| formula | case | theory | remark | min. N-W interatomic distance, d_min [Å] | Bader charge of the N solute [e] | dilation normal to the GB plane relative to the clean GB [Å] |
|---|---|---|---|---|---|---|
| N at the Σ17 (530)[001] symmetric tilt grain boundary in bcc W | interstitial, 3.42 solute atoms per nm² | r2SCAN | the solute changed the boundary's structure | 2.01 | -1.61 | 0.16 |